Within PET-OMAD-S (machine-learned potential), ZrTiSi2(100) surface in Pmn21, No. 31 (5.6 Å film) is found to have a surface energy of 2.02 J/m2.